gas-phase conversion of ScCl3 to Sc(SiH3)Cl2 via silylation by SiH4 with release of HCl by transition-state theory with Eckart tunneling on r2SCAN-D4//ωB97X-D3(BJ) (remark: not checked against measurements; in ωB97M-V at 300 °C it's limited by the products' separation, so only an upper bound) => log10 rate constant (cm3 molecule-1 s-1, 100 °C, high-P limit) -39.7, log10 rate constant (cm3 molecule-1 s-1, 200 °C, high-P limit) -33.0, log10 rate constant (cm3 molecule-1 s-1, 300 °C, high-P limit) -28.6, log10 rate constant (cm3 molecule-1 s-1, 400 °C, high-P limit) -25.5
the gas-phase oxidative addition Pt(CH3)2 + CH3CH2I → Pt(C2H5)(CH3)2I by transition-state theory with Eckart tunneling on r2SCAN-D4//ωB97X-D3(BJ) (remark: the same calculation in ωB97M-V missed its lab check on rates; overstated, as the saddle lies below the reactants; may be far slower at low pressure; backside and radical paths weren't searched) => log10 rate constant (cm3 molecule-1 s-1, 100 °C, high-P limit) -10.6, log10 rate constant (cm3 molecule-1 s-1, 200 °C, high-P limit) -11.5, log10 rate constant (cm3 molecule-1 s-1, 300 °C, high-P limit) -12.1, log10 rate constant (cm3 molecule-1 s-1, 400 °C, high-P limit) -12.5
gas-phase reaction AlF3 + H2O2 → Al(OOH)F2 + HF by transition-state theory with Eckart tunneling on CCSD(T)//ωB97X-D3(BJ) (remark: the same calculation in ωB97M-V missed its lab check on rates; overstated, as the saddle lies below the reactants; the pair may be trapped as a complex) => log10 rate constant (cm3 molecule-1 s-1, 100 °C, high-P limit) -13.5, log10 rate constant (cm3 molecule-1 s-1, 200 °C, high-P limit) -13.4, log10 rate constant (cm3 molecule-1 s-1, 300 °C, high-P limit) -13.3, log10 rate constant (cm3 molecule-1 s-1, 400 °C, high-P limit) -13.2
the gas-phase protolysis SiCl(CH3)3 + N2H4 → Si(CH3)3(NHNH2) + HCl by transition-state theory with Eckart tunneling on CCSD(T)//ωB97X-D3(BJ) (remark: the same calculation in ωB97M-V missed its lab check on rates) => log10 rate constant (cm3 molecule-1 s-1, 100 °C, high-P limit) -25.0, log10 rate constant (cm3 molecule-1 s-1, 200 °C, high-P limit) -22.8, log10 rate constant (cm3 molecule-1 s-1, 300 °C, high-P limit) -21.4, log10 rate constant (cm3 molecule-1 s-1, 400 °C, high-P limit) -20.3
gas-phase reaction Hf(CH3)2Cp2 + cyclo[NHSiH2NHSiH2] → Hf(NHSiH2NHSiH2(cyclo[CHCHCHCHCH]))(CH3)2Cp, second reactant: a molecular model of a silazane ring of two Si; surface modeled: silicon nitride by transition-state theory with Eckart tunneling on ωB97M-V//ωB97X-D3(BJ) (remark: not checked against measurements; another of the model's groups binds in the highest saddle, which may lie too low; a structure keeps a stray imaginary mode; part of the path wasn't followed, so the barrier may be higher) => log10 rate constant (cm3 molecule-1 s-1, 100 °C, high-P limit) -29.3, log10 rate constant (cm3 molecule-1 s-1, 200 °C, high-P limit) -26.6, log10 rate constant (cm3 molecule-1 s-1, 300 °C, high-P limit) -24.8, log10 rate constant (cm3 molecule-1 s-1, 400 °C, high-P limit) -23.5
gas-phase protolysis Ir(acac)(cod) + HI → Ir(cod)I + Hacac, Hacac: acetylacetone (enol), acac: acetylacetonate, cod: 1,5-cyclooctadiene by transition-state theory with Eckart tunneling on PBE0-D3(BJ)//ωB97X-D3(BJ) (remark: the same calculation in ωB97M-V missed its lab check on rates) => log10 rate constant (cm3 molecule-1 s-1, 100 °C, high-P limit) -16.1, log10 rate constant (cm3 molecule-1 s-1, 200 °C, high-P limit) -15.6, log10 rate constant (cm3 molecule-1 s-1, 300 °C, high-P limit) -15.2, log10 rate constant (cm3 molecule-1 s-1, 400 °C, high-P limit) -15.0
the gas-phase oxidative addition RhCl(PF3) + SiH2Cl2 → Rh(SiH2Cl)Cl2(PF3) by transition-state theory with Eckart tunneling on CCSD(T)//ωB97X-D3(BJ) (remark: the same calculation in ωB97M-V missed its lab check on rates; in ωB97M-V at 300 °C it's limited by collisions, so only an upper bound; needs a change of spin, so may be far slower; overstated, as the saddle lies below the reactants; may be far slower at low pressure; its basis overbinds saddles with such heavy atoms, so the barrier is probably too low) => common logarithm of the limiting high-pressure second-order rate constant in cm³/(molecule·s) at 100 °C via the singlet pathway -9.6, common logarithm of the limiting high-pressure second-order rate constant in cm³/(molecule·s) at 200 °C via the singlet pathway -9.5, common logarithm of the limiting high-pressure second-order rate constant in cm³/(molecule·s) at 300 °C via the singlet pathway -9.5, common logarithm of the limiting high-pressure second-order rate constant in cm³/(molecule·s) at 400 °C via the singlet pathway -9.5
the gas-phase oxidative addition RhCl(PF3) + CH3CH2I → Rh(C2H5)ClI(PF3) by transition-state theory with Eckart tunneling on CCSD(T)//ωB97X-D3(BJ) (remark: the same calculation in ωB97M-V missed its lab check on rates; needs a change of spin, so may be far slower; overstated, as the saddle lies below the reactants; may be far slower at low pressure; backside and radical paths weren't searched; its basis overbinds saddles with such heavy atoms, so the barrier is probably too low) => common logarithm of the limiting high-pressure second-order rate constant in cm³/(molecule·s) at 100 °C via the singlet pathway -9.6, common logarithm of the limiting high-pressure second-order rate constant in cm³/(molecule·s) at 200 °C via the singlet pathway -9.6, common logarithm of the limiting high-pressure second-order rate constant in cm³/(molecule·s) at 300 °C via the singlet pathway -9.7, common logarithm of the limiting high-pressure second-order rate constant in cm³/(molecule·s) at 400 °C via the singlet pathway -10.2
the gas-phase reaction WCl5 + Si(NH2)4 → W(NHSi(NH2)3)Cl4 + HCl, second reactant: a molecular model of an amino group; surface modeled: silicon nitride by transition-state theory with Eckart tunneling on ωB97M-V//ωB97X-D3(BJ) (ωB97X-V for some structures) (remark: not checked against measurements; another of the model's groups binds in the highest saddle, which may lie too low; a far lower saddle may exist; overstated, as the saddle lies below the reactants; strong spin-orbit coupling is left out) => log10 rate constant (cm3 molecule-1 s-1, 100 °C, high-P limit) -13.2, log10 rate constant (cm3 molecule-1 s-1, 200 °C, high-P limit) -13.7, log10 rate constant (cm3 molecule-1 s-1, 300 °C, high-P limit) -14.1, log10 rate constant (cm3 molecule-1 s-1, 400 °C, high-P limit) -14.3
gas-phase protolysis Si(CH3)3(N(CH3)2) + HCl → SiCl(CH3)2(N(CH3)2) + CH4 by transition-state theory with Eckart tunneling on CCSD(T)//ωB97X-D3(BJ) (remark: the same calculation in ωB97M-V missed its lab check on rates) => log10 rate constant (cm3 molecule-1 s-1, 100 °C, high-P limit) -33.5, log10 rate constant (cm3 molecule-1 s-1, 200 °C, high-P limit) -29.4, log10 rate constant (cm3 molecule-1 s-1, 300 °C, high-P limit) -26.7, log10 rate constant (cm3 molecule-1 s-1, 400 °C, high-P limit) -24.7
gas-phase reaction CoCp(CO)2 + Si(NH2)4 → Co(NHSi(NH2)3)(CO)2 + CpH, second reactant: a molecular model of an amino group; surface modeled: silicon nitride by transition-state theory with Eckart tunneling on ωB97M-V//ωB97X-D3(BJ) (remark: not checked against measurements; another of the model's groups binds in the highest saddle, which may lie too low; needs a change of spin, so may be far slower) => log10 of the HPL rate coefficient (cm³ molecule⁻¹ s⁻¹) on the triplet PES at 100 °C -31.7, log10 of the HPL rate coefficient (cm³ molecule⁻¹ s⁻¹) on the triplet PES at 200 °C -28.0, log10 of the HPL rate coefficient (cm³ molecule⁻¹ s⁻¹) on the triplet PES at 300 °C -25.5, log10 of the HPL rate coefficient (cm³ molecule⁻¹ s⁻¹) on the triplet PES at 400 °C -23.8
gas-phase oxidative addition Rh(C2H4)(acac) + CH3CH2I → Rh(C2H4)(C2H5)(acac)I, acac: acetylacetonate by transition-state theory with Eckart tunneling on PW6B95-D3(BJ)//ωB97X-D3(BJ) (remark: the same calculation in ωB97M-V missed its lab check on rates; overstated, as the saddle lies below the reactants; may be far slower at low pressure; backside and radical paths weren't searched) => log10 rate constant (cm3 molecule-1 s-1, 100 °C, high-P limit) -12.0, log10 rate constant (cm3 molecule-1 s-1, 200 °C, high-P limit) -12.8, log10 rate constant (cm3 molecule-1 s-1, 300 °C, high-P limit) -13.3, log10 rate constant (cm3 molecule-1 s-1, 400 °C, high-P limit) -13.6